Calculated properties

Within HSE06 on r2SCAN+rVV10 geometries, a vacuum-separated HfO2 (001) slab containing 6 cation planes and constructed from the tetragonal structure (space group P42/nmc) (indexed in a 3.6 × 3.6 × 5.2 Å basis, double-sided HF adsorption, 1 per side per 25 Å² cell) (remark: not checked against measurements; the film left that phase as it relaxed, and what it became depends on the search; sensitive to the arrangement of H; the k-mesh can miss a band edge) is found to have an ionization potential (IP) at the face with the higher vacuum level of 8.69 eV, an IE (lower-E_vac face) of 8.46 eV, an E_EA on the high-vacuum-level side of the film of 2.87 eV, an electron affinity (EA) on the lower-vacuum-level side of 2.64 eV and a calculated band gap E_g (counting any surface states) of 5.82 eV.
Within one-shot HSE06 on r2SCAN+rVV10 orbitals and geometries, a free-standing (101) slab of polar orthorhombic (Pca21) ZrO2 with 8 cation layers (polar c axis, coverage of 3 HCl per 37 Å² on each face) (remark: not checked against measurements; it may have no barrier to the lower form; sensitive to the arrangement of H; only metastable; the k-mesh can miss a band edge) is found to have an ionization potential E_vac − E_VBM at the positively polarized surface of 7.86 eV, an ionization potential (IP) of the negative polar face of 8.23 eV, an electron affinity of the positive polar surface of 4.04 eV, an electron affinity (negative polarization face) of 4.42 eV and a calculated band gap E_g (counting any surface states) of 3.81 eV.
Within r2SCAN+rVV10, a free-standing (101) slab of polar orthorhombic (Pca21) Hf0.5Zr0.5O2 with 4 cation layers (c as the polar axis, Hf and Zr alternating plane by plane, 1 by 2 supercell of area 74 Å² with 1 O²⁻ shifted to its positive face from its negative face) (remark: the same calculation in HSE06 missed its lab check; it may have no barrier to the lower form; only metastable; the k-mesh can miss a band edge) is found to have a bulk-referenced ionization potential of the positively polarized surface of 6.72 eV and a bulk-referenced ionization potential of the negatively polarized surface of 6.55 eV.